Simulation summary

DFT-PBEsol run on NiCO3 (R-3c) (remark: not the ground state) finished: magnetic moment = 0.40 μB/atom
DFT-PBEsol run on ordered Mg0.6Zn0.4O(010) slab (Immm), 8.5 Å film finished: calculated smallest direct gap = 2.467 eV
DFT-PBE run on Cs2TiBrICl4 (I4mm) (remark: doubtful: it includes the strain energy of another functional's geometry) finished: formation energy = -1.67 eV/atom
PET-MAD-S 1.6 (machine-learned potential) run on SnSi3Ge4 (I212121), neutral Si vacancy (site 1 of 3), 32-atom cell, from the pure elements finished: formation energy = 2.64 eV
DFT-PBEsol run on ZnFeTe2(11-20) slab (P-3m1), 4.2 Å film (remark: doubtful) finished: calculated band gap = 0.00 eV
DFT-PBE run on TiNbRu2(110) slab (Fm-3m), 8.9 Å film finished: surface energy = 2.10 J/m2
PBE+D3(BJ) run on HfTe2 (P-3m1), ultrathin sheet, 2 layers finished: mean distance to the nearest neighbour = 2.873 Å, height between the outermost atoms = 10.21 Å, mean spacing of the layers = 6.610 Å
MACE-MPA-0 (machine-learned potential) run on Y2TaNbO8 (P1) finished: bulk modulus = 145 GPa
HSE06@PBE run on Mg2AsI (P3m1) finished: calculated band gap = 2.39 eV
DFT-PBE run on RuCoNiGe6 (P3m1), (11-20) surface, 8.1 Å film finished: surface energy = 0.93 J/m2
PW91 run on CdHgS2 (P3m1) finished: calculated band gap = 0.35 eV
PBE+D3(BJ) run on Janus SnSSe (P3m1), P substituting for Se, under +0.75% of biaxial strain in the (0001) plane, 1 in 9 finished: lattice constant a = 3.782 Å, lattice constant c = 5.687 Å, mean distance from the doped site to its 3 nearest neighbours = 2.601 Å, change in volume per atom = -2.692 %